Computed values

Zr at an Nb site in a-Ni60Nb40 (mean over sites) was studied in RPBE on r²SCAN geometries (remark: the same calculation in r2SCAN missed its lab check; a learned potential made the glass; only 2 sites gave a value; sites were chosen for an easy hop of the host's atom), where its ΔQ relative to Nb self-diffusion (ΔEm − Eb, vacancy mechanism, Eb > 0 for attraction) equals -0.58 eV.